compound & system & functional & remark & initial-state O 1s binding-energy shift (relative to its element's mean in the defect-free film) [eV] & initial-state O 1s binding-energy shift (relative to the same atom without the defect) [eV] \\
\hline
a-InGaZnO4 model prepared by cooling at 270 K/ps & O atom (bonded to 1 In, 1 Ga and 1 Zn; 3.16 Å from the defect) at interstitial H (charge -1; as H on metal; nearest metals Zn at 1.6 Å, Ga at 2.4 Å, Ga at 2.6 Å, Zn at 3.3 Å and Zn at 3.4 Å) & r²SCAN & not checked against measurements; a learned potential made the glass; usually not the lowest form at this charge; includes a lasting rearrangement of the glass; without the cell's charged background, about 0.2 eV higher per unit of positive charge; with the core hole its sign may differ & -0.45 & 0.21 \\